When the gas-phase dissociative electron attachment e⁻ + SiMeF3 → SiMeF2 + F⁻ is calculated with PBE0-D3(BJ)//ωB97X-D3(BJ) (remark: not checked against measurements), the reaction threshold energy from thermochemistry at 0 K is 3.56 eV.
We ran PBEsol + SOC + Landauer transport on the Ta-terminated rock-salt TaN(111) / Al-terminated θ-CuAl2(110) junction (stacking from bottom to top, 7:3 coincidence cell, strain ≤ 1.6%, close-packed rows rotated by 17° from one crystal to the next) (remark: the same calculation in r2SCAN missed its lab check on sharp joins of pure metals; an idealized interface; may not be converged; a lower structure may exist) and found that its area-normalized resistance is 2.46 fΩ m², its mean probability of reflection for electrons arriving from the underlying TaN is 80.7 %, its mean electron reflection probability for incidence from the upper CuAl₂ is 67.0 % and its areal Landauer conductance is 0.3004 ×10¹⁵ S/m².
When the reaction 6 Al(N(CH3)2)3(g) + TiCpCl3(g) → Al3Ti(s) + 3 AlCl(g) + 18 CH3NCH2(g) + 5/2 C2H2(g) + 9 H2(g) is calculated with ωB97M(2) with measured sublimation enthalpies and rev-vdW-DF2's formation energy of the solid (remark: the same calculation in ωB97M-V missed its lab check), the ΔH_rxn(298 K) is 33.95 eV.
When the gas-phase reaction [Mg(NEt2)2]2 → 2 Mg(NEt2)2 is calculated with a collision-limit estimate on PBE0-D3(BJ) (remark: not checked against measurements), the upper-limit estimate of log10(k∞ / s⁻¹) at T = 200 °C is -4.1, the upper-limit estimate of log10(k∞ / s⁻¹) at T = 300 °C is 0.3 and the upper-limit estimate of log10(k∞ / s⁻¹) at T = 400 °C is 3.3.